Simulation summary

## α-cristobalite SiO2(101) with 4.9 single silanols per nm², surface O atom (bonded to Si, and to Y of the adsorbate; level with the adsorbate-free surface's top heavy atom; one of 2 alike) beside the adsorbed product of the step Y-O-H* + HfCl4 → Y-O-HfCl3* + HCl (earlier: YCp3 binds at O-H and loses Cp as CpH, then H2O replaces the grafted group's Cp with OH, releasing CpH (twice)), coverage 0.61 per nm²
r²SCAN+rVV10 results
remark: one OH had gained or lost an atom beforehand, which the equation doesn't show; the product may have lower forms
O–Si bond length: 1.58 angstrom
O–Y(ads) bond length: 2.10 angstrom